{"formula": "Ag4PSbSr", "sg": "#160", "case": "neutral antisite silver on the strontium sublattice, 28-atom cell", "xc": "DFT-PBEsol", "max. displacement of host atoms [Å]": 1.355}
{"formula": "As2In6P3Sb", "sg": "#1", "case": "neutral indium self-interstitial, 24-atom cell", "xc": "DFT-PBEsol", "max. displacement of host atoms [Å]": 0.329}
{"formula": "TiSnS3Te", "sg": "P3m1", "case": "neutral Te interstitial, 24-atom cell", "xc": "PBE+D3(BJ)", "max. displacement of host atoms [Å]": 0.427}
{"formula": "Ba3ZrSnO7", "sg": "I4mm", "case": "neutral O vacancy (next to 1 Sn), 24-atom cell", "xc": "DFT-PBE", "max. displacement of host atoms [Å]": 0.123}